formula  space group  system  functional  remark  result
Ti substituting for Hf at the (011) twin boundary in monoclinic HfO2  -  q = 0, boundary area per solute 1.13 nm²  DD-PBE0  not checked against measurements; the cut leaves faces that lie above the crystal's plain ones  Rice-Wang ΔW_sep per solute, most favorable free-surface site on either side of the fracture (< 0 embrittling) -0.44 eV
aqueous oxidation of the Si-H bond of Si-H on the dimer of a nine-atom cage cut from Si(100) and capped with H (a cluster model of silicon) by peracetic acid with HF  -  3 extra explicit H2O, preassociated etchant at 1 mol/L, concerted oxidation  ωB97M-V/SMD//B3LYP-D4  this method missed its lab check  G_rel of the reactant complex (RC) at 25 °C, with the infinitely separated reactants set to zero 20.4 kJ/mol; free energy barrier from the separated reactants at 25 °C for forming Si–O and H–O bonds and breaking Si–H and O–O bonds with transfer of 4 H 133.4 kJ/mol; free energy of the product complex with respect to the isolated reactants at 25 °C -385.8 kJ/mol
wurtzite aluminum nitride  -  substitutional antimony on the nitrogen site, μ_tot(q = +3) = 3 μB, μ_tot(q = +2) = 2 μB  DD-r2SCAN  the spin is unsure  ε(+3/+2) − Ev 1.32 eV; Ec − ε(+3/+2) 5.33 eV
CH2CH(O)CCH* + O* → CHCCH(CH)O* + OH* on Rh(100)  -  -  optB88-vdW//rev-vdW-DF2  the same calculation in rev-vdW-DF2 missed its lab check  activation barrier with respect to the separately adsorbed reactants 1.14 eV
CoCp(CO)2 adsorbed on fluorinated rutile TiO2(110), with 5.2 terminal F and 5.2 bridging F per nm²  -  coverage 0.87 per nm², intact  HSE06-D3//r2SCAN+rVV10  not checked against measurements; the gap nearly closes, so it's sensitive to the cell and method; depends on the slab's thickness; the surface is metastable, as it has a lower form  adsorption energy, defined as E(adsorbate/surface) − E(surface) − E(free adsorbate) -1.16 eV
amorphous oxide of In and Ga in the atomic ratio 1:1  -  O atom (bonded to 3 In and 1 Ga; to 2 In and 1 Ga without the defect; 3.79 Å from the defect) at an O vacancy (charge 0; the missing O was bonded to 3 In and 1 Ga; nearest metals In at 1.6 Å, In at 2.0 Å, Ga at 2.4 Å, In at 2.4 Å and In at 3.7 Å)  r²SCAN  such values missed their lab check; a learned potential made the glass  oxygen-17 quadrupolar coupling C_Q -2.73 MHz; EFG asymmetry parameter η 0.46
germanium  No. 227  substitutional Ni on the Ge site at a perfect screw dislocation, Burgers vector 1/2⟨110⟩, line along ⟨110⟩, core structure: glide set, reconstructed with a double period, one defect per 16.1 Å of line  r²SCAN  -  distance between Ni and its closest neighboring atom at the core, charge -1 2.29 Å; Löwdin charge on Ni at the dislocation core in charge state -1 0.54 e; local magnetic moment of Ni at the dislocation core, charge state -1 (Hirshfeld partitioning) 0.22 μB; distance of the lowest-energy site from the dislocation core centre, charge state -1 3.0 Å; percentage excess in Voronoi volume, in the pristine core, at its preferred site in charge state -1 5.4 %
ZnTe (F-43m) with N on 1.56% of the Te sites (2.8×10²⁰ cm⁻³)  -  periodic array of neutral dopants, at the undoped r2SCAN+rVV10 lattice, no spin-orbit coupling  r²SCAN  not checked against measurements  change in energy on doping of the lowest level arising from the conduction band edge splitting -0.327 eV; Bloch spectral weight of the lowest-lying level of the split CB edge 53 %; doping-induced shift of the second-lowest level of the split conduction band edge 0.203 eV; spectral weight (split conduction band edge, 2nd-lowest level) 41 %
polar Pca2₁ ZrO2 with cation-site fractions of 3.12% Ba and 3.12% W  -  fully relaxed, single Zr30BaWO64 SQS  r2SCAN+rVV10  -  effective coordination number of oxygen 3.3; mean bond length at O sites 2.135 Å
amorphous oxide of Ga and Zn in the atomic ratio 1:1  -  Ga atom (bonded to 5 O at 1.86 to 2.08 Å), non-defective cell, melt-quench realization 4  r²SCAN  such values missed their lab check; a learned potential made the glass  quadrupole interaction constant C_Q of the ⁷¹Ga nucleus 6.8 MHz; EFG asymmetry parameter η 0.36
saddle point for the gas-phase Ga(C2H5)(CH3O)2 + CH3OH → Ga(CH3O)3 + C2H6 protonolysis reaction  -  on the singlet potential energy surface  ωB97X-D3(BJ)  -  imaginary frequency magnitude 1452 1/cm; r(Ga–H) for the extra bond linking the two reactants 1.83 Å; bond order (Mayer) of the additional Ga···H bonding interaction between the reactants 0.14; Hirshfeld charge of the first reactant fragment 0.02 e
Pd(111) whose terrace holds 1.0 Cl atoms per nm²  -  etch step *Pd + *Cl → PdCl(g) (the Pd is an adatom, and takes Cl from the terrace), 1.05 nm^2 surface supercell  r2SCAN+rVV10  r2SCAN+rVV10's magnetism here may be an artefact; the saddle may be that of another motion  ZPE(TS) − ZPE(IS) -0.01 eV